DFT results

| Formula | Space group | Functional | Result |
|---|---|---|---|
| rhombohedral Na₄H₃Cl | R3̄m, no. 166 | r2SCAN meta-GGA | number of electrons in occupied 1s states per H atom 1.6; normalized first moment of the occupied H 1s projected density of states about the VBM -0.60 eV; number of electrons in occupied 3p states per Cl atom 5.8; normalized first moment of the occupied Cl 3p projected density of states about the VBM -2.21 eV |
| hexagonal V₄ZnAsN₂ | P6̄m2, no. 187 | r2SCAN meta-GGA | number of electrons in occupied 3d states per V atom 3.8; mean energy of the filled vanadium 3d states measured from the Fermi level -2.61 eV; number of electrons in occupied 3d states per Zn atom 10; mean energy of the filled zinc 3d states measured from the Fermi level -7.15 eV; number of electrons in occupied 4s states per As atom 1.6; mean energy of the filled arsenic 4s states measured from the Fermi level -12.24 eV |
| rhombohedral RbTl₂LaCl₆ | R3, no. 146 | r²SCAN+rVV10 | number of electrons in occupied 4f states per La atom 0.2; normalized first moment of the occupied La 4f projected density of states about the VBM -1.20 eV; number of electrons in occupied 3p states per Cl atom 5.5; normalized first moment of the occupied Cl 3p projected density of states about the VBM -1.49 eV |
| orthorhombic Hf₃Ni | Cmcm, no. 63 | r2SCAN meta-GGA | number of electrons in occupied 5d states per Hf atom 3.1; mean energy of the filled hafnium 5d states measured from the Fermi level -1.81 eV; number of electrons in occupied 3d states per Ni atom 8.8; mean energy of the filled nickel 3d states measured from the Fermi level -2.63 eV |
| tetragonal Ti₂Ge | I4/mmm, no. 139 | r2SCAN meta-GGA | number of electrons in occupied 3d states per Ti atom 3.0; mean energy of the filled titanium 3d states measured from the Fermi level -1.42 eV; number of electrons in occupied 4s states per Ge atom 1.4; mean energy of the filled germanium 4s states measured from the Fermi level -9.00 eV; number of electrons in occupied 4p states per Ge atom 3.3; mean energy of the filled germanium 4p states measured from the Fermi level -2.87 eV |
| orthorhombic Y₄Pd₃Cu | Pmm2, no. 25 | r2SCAN meta-GGA | number of electrons in occupied 4d states per Y atom 2.0; mean energy of the filled yttrium 4d states measured from the Fermi level -2.12 eV; number of electrons in occupied 4d states per Pd atom 9.3; mean energy of the filled palladium 4d states measured from the Fermi level -3.47 eV; number of electrons in occupied 3d states per Cu atom 9.7; mean energy of the filled copper 3d states measured from the Fermi level -3.22 eV |
| monoclinic Ca₂Pd₂Al₃ | C2/m, no. 12 | r2SCAN meta-GGA | number of electrons in occupied 4d states per Pd atom 9.4; mean energy of the filled palladium 4d states measured from the Fermi level -3.76 eV; number of electrons in occupied 3p states per Al atom 2.5; mean energy of the filled aluminum 3p states measured from the Fermi level -2.73 eV |
| orthorhombic ScNbCo₂Sb₂ | Pmn2₁, no. 31 | r2SCAN meta-GGA | number of electrons in occupied 3d states per Sc atom 2.0; normalized first moment of the occupied Sc 3d projected density of states about the VBM -1.81 eV; number of electrons in occupied 4d states per Nb atom 4.3; normalized first moment of the occupied Nb 4d projected density of states about the VBM -2.39 eV; number of electrons in occupied 3d states per Co atom 8.0; normalized first moment of the occupied Co 3d projected density of states about the VBM -1.48 eV |
| monoclinic TbDySi₂O₇ | C2, no. 5 | r2SCAN meta-GGA | number of electrons in occupied 2p states per O atom 5.1; normalized first moment of the occupied O 2p projected density of states about the VBM -2.17 eV |
| triclinic Na₂TlHgF₈ | P1̄, no. 2 | r2SCAN meta-GGA | number of electrons in occupied 6s states per Tl atom 0.7; normalized first moment of the occupied Tl 6s projected density of states about the VBM -4.74 eV; number of electrons in occupied 6p states per Tl atom 0.5; normalized first moment of the occupied Tl 6p projected density of states about the VBM -2.73 eV; number of electrons in occupied 5d states per Hg atom 9.5; normalized first moment of the occupied Hg 5d projected density of states about the VBM -4.82 eV |
| ScZrCoRu | P4mm | r2SCAN meta-GGA | number of electrons in occupied 3d states per Sc atom 1.8; mean energy of the filled scandium 3d states measured from the Fermi level -2.02 eV; number of electrons in occupied 4d states per Zr atom 3.1; mean energy of the filled zirconium 4d states measured from the Fermi level -2.56 eV; number of electrons in occupied 3d states per Co atom 7.8; mean energy of the filled cobalt 3d states measured from the Fermi level -2.04 eV |
| KCe(SO4)2·H2O | P21/c | r²SCAN+U | number of electrons in occupied 3p states per K atom 6.0; normalized first moment of the occupied K 3p projected density of states about the VBM -13.04 eV; number of electrons in occupied 5d states per Ce atom 1.1; normalized first moment of the occupied Ce 5d projected density of states about the VBM -5.99 eV; number of electrons in occupied 4f states per Ce atom 1.2; normalized first moment of the occupied Ce 4f projected density of states about the VBM -0.20 eV |
| hexagonal Y₃RhIr₂In₃ | P6̄2m, no. 189 | r2SCAN meta-GGA | number of electrons in occupied 4d states per Y atom 2.0; mean energy of the filled yttrium 4d states measured from the Fermi level -2.56 eV; number of electrons in occupied 4d states per Rh atom 8.5; mean energy of the filled rhodium 4d states measured from the Fermi level -2.25 eV; number of electrons in occupied 5d states per Ir atom 8.2; mean energy of the filled iridium 5d states measured from the Fermi level -2.33 eV |
| orthorhombic Ho₅Ni₂In₄ | Pbam, no. 55 | r2SCAN meta-GGA | number of electrons in occupied 5d states per Ho atom 2.2; mean energy of the filled holmium 5d states measured from the Fermi level -2.12 eV; number of electrons in occupied 3d states per Ni atom 8.9; mean energy of the filled nickel 3d states measured from the Fermi level -1.96 eV; number of electrons in occupied 5s states per In atom 1.1; mean energy of the filled indium 5s states measured from the Fermi level -5.93 eV |
| orthorhombic PdSn₄ | Ccce, no. 68 | r2SCAN meta-GGA | number of electrons in occupied 4d states per Pd atom 9.3; mean energy of the filled palladium 4d states measured from the Fermi level -3.79 eV; number of electrons in occupied 5s states per Sn atom 1.6; mean energy of the filled tin 5s states measured from the Fermi level -6.88 eV; number of electrons in occupied 5p states per Sn atom 2.4; mean energy of the filled tin 5p states measured from the Fermi level -3.32 eV |
| Y3Cu3Ga8 | C2/m | r2SCAN meta-GGA | number of electrons in occupied 4d states per Y atom 2.2; mean energy of the filled yttrium 4d states measured from the Fermi level -2.60 eV; number of electrons in occupied 3d states per Cu atom 9.7; mean energy of the filled copper 3d states measured from the Fermi level -3.46 eV; number of electrons in occupied 4s states per Ga atom 1.1; mean energy of the filled gallium 4s states measured from the Fermi level -6.75 eV |
| hauerite (manganese disulfide) | - | r2SCAN meta-GGA | number of electrons in occupied 3d states per Mn atom 5.3; normalized first moment of the occupied Mn 3d projected density of states about the VBM -3.18 eV; number of electrons in occupied 3p states per S atom 4.6; normalized first moment of the occupied S 3p projected density of states about the VBM -4.36 eV |
| rhombohedral FeTi₃Sb₂(PO₄)₆ | R3, no. 146 | r²SCAN+U | number of electrons in occupied 5p states per Sb atom 1.3; normalized first moment of the occupied Sb 5p projected density of states about the VBM -6.32 eV; number of electrons in occupied 3p states per P atom 1.0; normalized first moment of the occupied P 3p projected density of states about the VBM -7.50 eV; number of electrons in occupied 2p states per O atom 4.9; normalized first moment of the occupied O 2p projected density of states about the VBM -5.36 eV |
| cubic V₆FeSi | Pm3̄, no. 200 | r2SCAN meta-GGA | number of electrons in occupied 3d states per V atom 4.0; mean energy of the filled vanadium 3d states measured from the Fermi level -1.80 eV; number of electrons in occupied 3d states per Fe atom 6.8; mean energy of the filled iron 3d states measured from the Fermi level -2.29 eV; number of electrons in occupied 3p states per Si atom 3.2; mean energy of the filled silicon 3p states measured from the Fermi level -3.90 eV |
| monoclinic Ni₂ZnB | C2/m, no. 12 | r2SCAN meta-GGA | number of electrons in occupied 3d states per Ni atom 8.9; mean energy of the filled nickel 3d states measured from the Fermi level -2.41 eV; number of electrons in occupied 3d states per Zn atom 10; mean energy of the filled zinc 3d states measured from the Fermi level -7.62 eV; number of electrons in occupied 2p states per B atom 2.8; mean energy of the filled boron 2p states measured from the Fermi level -5.42 eV |
| rhombohedral KTl₂TbBr₆ | R3, no. 146 | r²SCAN+rVV10 | number of electrons in occupied 3p states per K atom 6.0; normalized first moment of the occupied K 3p projected density of states about the VBM -11.99 eV; number of electrons in occupied 6s states per Tl atom 2.0; normalized first moment of the occupied Tl 6s projected density of states about the VBM -3.16 eV; number of electrons in occupied 6p states per Tl atom 0.8; number of electrons in occupied 5d states per Tb atom 1.7 |
| orthorhombic Na₂ScF₅ | Cmcm, no. 63 | r2SCAN meta-GGA | number of electrons in occupied 3d states per Sc atom 1.0; normalized first moment of the occupied Sc 3d projected density of states about the VBM -1.88 eV; number of electrons in occupied 2p states per F atom 5.7; normalized first moment of the occupied F 2p projected density of states about the VBM -1.10 eV |
| monoclinic C₆H₁₅N₃O₇ | P2₁, no. 4 | r²SCAN+rVV10 | number of electrons in occupied 2p states per N atom 3.2; normalized first moment of the occupied N 2p projected density of states about the VBM -7.01 eV |
| tetragonal Rh₅Cu₂GaB₂ | P4/mbm, no. 127 | r2SCAN meta-GGA | number of electrons in occupied 4d states per Rh atom 8.3; mean energy of the filled rhodium 4d states measured from the Fermi level -2.74 eV; number of electrons in occupied 3d states per Cu atom 9.7; mean energy of the filled copper 3d states measured from the Fermi level -2.01 eV; number of electrons in occupied 4s states per Ga atom 1.1; mean energy of the filled gallium 4s states measured from the Fermi level -7.37 eV |